{"compound": "MgTiNb", "space_group": "P4/nmm", "method": "r2SCAN meta-GGA", "spectral position of the reflectivity minimum [nm]": 510, "R at the reflectance dip [%]": 47}